DFT results

Crystal & Space group & Functional & Result \\
\hline
ZrNb2 & P-3m1 & r2SCAN meta-GGA & ρ_ph(300 K) along the best-conducting direction (r2SCAN) 53.08 micro-ohm cm; r2SCAN electrical resistivity anisotropy ratio (max/min) 1.50; r2SCAN electron-phonon resistivity at 77 K in the Ziman approximation 13.43 micro-ohm cm; r2SCAN phonon-limited TCR at 300 K 0.348 % per K; Drude mean free time of electrons at 300 K from the r2SCAN functional 2.8 fs; intraband plasma energy at the r2SCAN level 5.09 eV \\
Sc4Nb5C4N5 & P-3m1 & r2SCAN meta-GGA & ρ_ph(300 K) along the best-conducting direction (r2SCAN) 62.47 micro-ohm cm; r2SCAN electrical resistivity anisotropy ratio (max/min) 1.83; r2SCAN electron-phonon resistivity at 77 K in the Ziman approximation 10.75 micro-ohm cm; r2SCAN phonon-limited TCR at 300 K 0.392 % per K; Drude mean free time of electrons at 300 K from the r2SCAN functional 4.4 fs; intraband plasma energy at the r2SCAN level 3.90 eV \\
CaYMgSi2 & Pnma & r2SCAN meta-GGA & ρ_ph(300 K) along the best-conducting direction (r2SCAN) 36.51 micro-ohm cm; r2SCAN electrical resistivity anisotropy ratio (max/min) 2.18; r2SCAN electron-phonon resistivity at 77 K in the Ziman approximation 5.47 micro-ohm cm; r2SCAN phonon-limited TCR at 300 K 0.381 % per K; Drude mean free time of electrons at 300 K from the r2SCAN functional 14.9 fs; intraband plasma energy at the r2SCAN level 2.68 eV \\
Ti5HgB8 & R-3m & r2SCAN meta-GGA & ρ_ph(300 K) along the best-conducting direction (r2SCAN) 15.66 micro-ohm cm; r2SCAN electrical resistivity anisotropy ratio (max/min) 3.87; r2SCAN electron-phonon resistivity at 77 K in the Ziman approximation 2.37 micro-ohm cm; r2SCAN phonon-limited TCR at 300 K 0.423 % per K; Drude mean free time of electrons at 300 K from the r2SCAN functional 25.7 fs; intraband plasma energy at the r2SCAN level 3.03 eV \\
Ti4GeN2 & Cmcm & r2SCAN meta-GGA & ρ_ph(300 K) along the best-conducting direction (r2SCAN) 27.24 micro-ohm cm \\
PtBe4Al & F-43m & r2SCAN meta-GGA & ρ_ph(300 K) along the best-conducting direction (r2SCAN) 16.33 micro-ohm cm; r2SCAN electrical resistivity anisotropy ratio (max/min) 1.00; r2SCAN electron-phonon resistivity at 77 K in the Ziman approximation 1.92 micro-ohm cm; relative temperature coefficient of the electron-phonon resistivity, d(ln ρ)/dT, at 300 K 0.448 % per K; Drude mean free time of electrons at 300 K from the r2SCAN functional 11.3 fs; intraband plasma energy at the r2SCAN level 5.14 eV \\
LuHf3Be4Ge4 & Fmm2 & r2SCAN meta-GGA & ρ_ph(300 K) along the best-conducting direction (r2SCAN) 14.85 micro-ohm cm; r2SCAN electrical resistivity anisotropy ratio (max/min) 1.20; r2SCAN electron-phonon resistivity at 77 K in the Ziman approximation 2.22 micro-ohm cm; r2SCAN phonon-limited TCR at 300 K 0.389 % per K; τ_Drude(300 K) 19.2 fs; intraband plasma energy at the r2SCAN level 3.93 eV \\
MoTc2Si & P4/mmm & r2SCAN meta-GGA & ρ_ph(300 K) along the best-conducting direction (r2SCAN) 20.18 micro-ohm cm; r2SCAN electrical resistivity anisotropy ratio (max/min) 2.68; r2SCAN electron-phonon resistivity at 77 K in the Ziman approximation 3.65 micro-ohm cm; r2SCAN phonon-limited TCR at 300 K 0.368 % per K; Drude mean free time of electrons at 300 K from the r2SCAN functional 6.0 fs; intraband plasma energy at the r2SCAN level 5.63 eV \\
ScMg4Hf3Ir8 & Pm-3m & r2SCAN meta-GGA & ρ_ph(300 K) along the best-conducting direction (r2SCAN) 5.46 micro-ohm cm; r2SCAN electrical resistivity anisotropy ratio (max/min) 1.00; r2SCAN electron-phonon resistivity at 77 K in the Ziman approximation 0.90 micro-ohm cm; r2SCAN phonon-limited TCR at 300 K 0.363 % per K; τ_Drude(300 K) 39.6 fs; intraband plasma energy at the r2SCAN level 4.76 eV \\
Sc6OsCu5 & Immm & r2SCAN meta-GGA & ρ_ph(300 K) along the best-conducting direction (r2SCAN) 21.62 micro-ohm cm \\
LiPd2Ga & P4/mmm & r2SCAN meta-GGA & ρ_ph(300 K) along the best-conducting direction (r2SCAN) 5.37 micro-ohm cm \\
Ti8C7 & Fm-3m & r2SCAN meta-GGA & ρ_ph(300 K) along the best-conducting direction (r2SCAN) 26.97 micro-ohm cm; r2SCAN electrical resistivity anisotropy ratio (max/min) 1.00; electron-phonon resistivity at 77 K in the Ziman approximation 0.89 micro-ohm cm; r2SCAN phonon-limited TCR at 300 K 0.550 % per K; Drude mean free time of electrons at 300 K from the r2SCAN functional 49.4 fs; intraband plasma energy at the r2SCAN level 1.92 eV \\
Sc2PdAg & Fm-3m & r2SCAN meta-GGA & ρ_ph(300 K) along the best-conducting direction (r2SCAN) 18.41 micro-ohm cm; r2SCAN electrical resistivity anisotropy ratio (max/min) 1.00; r2SCAN electron-phonon resistivity at 77 K in the Ziman approximation 3.76 micro-ohm cm; r2SCAN phonon-limited TCR at 300 K 0.347 % per K; Drude mean free time of electrons at 300 K from the r2SCAN functional 8.1 fs; intraband plasma energy at the r2SCAN level 5.74 eV \\
InTaS2 & P-6m2 & r2SCAN meta-GGA & ρ_ph(300 K) along the best-conducting direction (r2SCAN) 39.86 micro-ohm cm; r2SCAN electrical resistivity anisotropy ratio (max/min) 1.38; r2SCAN electron-phonon resistivity at 77 K in the Ziman approximation 8.58 micro-ohm cm; r2SCAN phonon-limited TCR at 300 K 0.358 % per K; Drude mean free time of electrons at 300 K from the r2SCAN functional 7.8 fs; intraband plasma energy at the r2SCAN level 3.78 eV \\
CaAg5 & P6/mmm & r2SCAN meta-GGA & ρ_ph(300 K) along the best-conducting direction (r2SCAN) 4.57 micro-ohm cm; r2SCAN electrical resistivity anisotropy ratio (max/min) 2.20; r2SCAN electron-phonon resistivity at 77 K in the Ziman approximation 1.58 micro-ohm cm; r2SCAN phonon-limited TCR at 300 K 0.342 % per K; Drude mean free time of electrons at 300 K from the r2SCAN functional 14.5 fs; intraband plasma energy at the r2SCAN level 6.85 eV \\
SrCu2Al2Si & Cmmm & r2SCAN meta-GGA & ρ_ph(300 K) along the best-conducting direction (r2SCAN) 12.93 micro-ohm cm; r2SCAN electrical resistivity anisotropy ratio (max/min) 1.43; r2SCAN electron-phonon resistivity at 77 K in the Ziman approximation 2.03 micro-ohm cm; r2SCAN phonon-limited TCR at 300 K 0.376 % per K; Drude mean free time of electrons at 300 K from the r2SCAN functional 12.8 fs; intraband plasma energy at the r2SCAN level 5.11 eV \\
ThCoGe3 & I4mm & r2SCAN meta-GGA & ρ_ph(300 K) along the best-conducting direction (r2SCAN) 19.04 micro-ohm cm; r2SCAN electrical resistivity anisotropy ratio (max/min) 2.96; r2SCAN electron-phonon resistivity at 77 K in the Ziman approximation 3.97 micro-ohm cm; r2SCAN phonon-limited TCR at 300 K 0.361 % per K; Drude mean free time of electrons at 300 K from the r2SCAN functional 14.9 fs; intraband plasma energy at the r2SCAN level 3.67 eV \\
Ni3PtAl4 & P4/mmm & r2SCAN meta-GGA & ρ_ph(300 K) along the best-conducting direction (r2SCAN) 10.51 micro-ohm cm; r2SCAN electrical resistivity anisotropy ratio (max/min) 1.32; r2SCAN electron-phonon resistivity at 77 K in the Ziman approximation 2.27 micro-ohm cm; r2SCAN phonon-limited TCR at 300 K 0.352 % per K; τ_Drude(300 K) 9.7 fs; intraband plasma energy at the r2SCAN level 6.66 eV \\
HoBeB4 & Cmmm & r2SCAN meta-GGA & ρ_ph(300 K) along the best-conducting direction (r2SCAN) 5.97 micro-ohm cm; r2SCAN electrical resistivity anisotropy ratio (max/min) 4.96; r2SCAN electron-phonon resistivity at 77 K in the Ziman approximation 0.55 micro-ohm cm; relative temperature coefficient of the electron-phonon resistivity, d(ln ρ)/dT, at 300 K 0.532 % per K; Drude mean free time of electrons at 300 K from the r2SCAN functional 17.6 fs; intraband plasma energy at the r2SCAN level 4.85 eV \\
Cu3Sn4 & R-3m & r2SCAN meta-GGA & ρ_ph(300 K) along the best-conducting direction (r2SCAN) 8.55 micro-ohm cm; r2SCAN electrical resistivity anisotropy ratio (max/min) 1.14; r2SCAN electron-phonon resistivity at 77 K in the Ziman approximation 1.79 micro-ohm cm; r2SCAN phonon-limited TCR at 300 K 0.346 % per K; Drude mean free time of electrons at 300 K from the r2SCAN functional 10.1 fs; intraband plasma energy at the r2SCAN level 7.37 eV \\
Sc3N2 & P-3m1 & r2SCAN meta-GGA & ρ_ph(300 K) along the best-conducting direction (r2SCAN) 15.11 micro-ohm cm; r2SCAN electrical resistivity anisotropy ratio (max/min) 5.63; electron-phonon resistivity at 77 K in the Ziman approximation 0.88 micro-ohm cm; r2SCAN phonon-limited TCR at 300 K 0.481 % per K; Drude mean free time of electrons at 300 K from the r2SCAN functional 22.1 fs; intraband plasma energy at the r2SCAN level 3.26 eV \\
CaMg2 & Fd-3m & r2SCAN meta-GGA & ρ_ph(300 K) along the best-conducting direction (r2SCAN) 9.32 micro-ohm cm; r2SCAN electrical resistivity anisotropy ratio (max/min) 1.00; r2SCAN electron-phonon resistivity at 77 K in the Ziman approximation 1.31 micro-ohm cm; r2SCAN phonon-limited TCR at 300 K 0.367 % per K; Drude mean free time of electrons at 300 K from the r2SCAN functional 18.8 fs; intraband plasma energy at the r2SCAN level 5.28 eV \\
TaNb3C4 & Cmmm & r2SCAN meta-GGA & ρ_ph(300 K) along the best-conducting direction (r2SCAN) 23.26 micro-ohm cm; r2SCAN electrical resistivity anisotropy ratio (max/min) 1.10; r2SCAN electron-phonon resistivity at 77 K in the Ziman approximation 3.20 micro-ohm cm; r2SCAN phonon-limited TCR at 300 K 0.401 % per K; Drude mean free time of electrons at 300 K from the r2SCAN functional 4.0 fs; intraband plasma energy at the r2SCAN level 7.08 eV \\
Sc2SnN & P6_3/mmc & r2SCAN meta-GGA & ρ_ph(300 K) along the best-conducting direction (r2SCAN) 12.78 micro-ohm cm; r2SCAN electrical resistivity anisotropy ratio (max/min) 4.54; r2SCAN electron-phonon resistivity at 77 K in the Ziman approximation 1.80 micro-ohm cm; r2SCAN phonon-limited TCR at 300 K 0.412 % per K; Drude mean free time of electrons at 300 K from the r2SCAN functional 17.8 fs; intraband plasma energy at the r2SCAN level 3.99 eV \\